- clean monoclinic HfO₂(-111) slab, Cl atom (bonded to 2 Hf of the surface) of reacted SiMeCl3 (split into CH3Cl2Si (on Hf and O) and Cl (on Hf)), coverage 0.76 per nm²: HSE06 ΔSCF on r2SCAN+rVV10 geometries (remark: its lab check passed, but had no case like this; other products may be lower) core-level Cl 2p3/2 binding energy (from the vacuum level of the adsorbate-free surface, calibrated to one measured line) 203.58 eV
- (101) surface of α-cristobalite SiO₂ with 4.9 Q³ silanols/nm², band of the skeletal bend at N bonded to two C, Hf and Mg (mixed with the Hf-N stretch of N bonded to two C, Hf and Mg; one mode per cell) at the reacting site after the step Mg-O-H* + Hf(NMe2)4 → Mg-O-Hf(NMe2)3* + HNMe2 (earlier: MgCp2 binds at O-H and loses Cp as CpH, then H2O replaces the grafted group's Cp with OH, releasing CpH), 1.6 nm² cell: GGA-PBEsol (remark: not checked against measurements; the product may have lower forms; rough, from few k-points) infrared intensity (per cell, summed over both in-plane directions) 3.0 km/mol